formula & system & method & remark & result \\
\hline
InGaZnO4 in a low-density amorphous state at 5.53 g/cm³ & H on metal at an O vacancy holding one H (charge +1) & LAK on r²SCAN geometries & such values missed their lab check, which had only other elements; a learned potential made the glass; some sites aren't minima in HSE06; some sites include a lasting rearrangement of the glass & size of the quadrupole coupling C_Q of ²H (mean over the 6 sites where it's bonded to 1 In and 1 Ga) 0.062 MHz \\
amorphous oxide with a metal composition of In:Ga:Zn = 1:1:4 & H on metal at an O vacancy holding two H (charge 0) & DFT-r2SCAN & such values missed their lab check, which had only other elements; a learned potential made the glass; some sites include a lasting rearrangement of the glass & ²H C_Q magnitude (mean of 8 sites) 0.060 MHz; magnitude of the ²H NQCC C_Q, lowest of 8 sites 0.044 MHz; max abs(C_Q) for ²H over 8 sites 0.090 MHz; 1σ spread in the magnitude of C_Q(²H) across 8 sites 0.015 MHz \\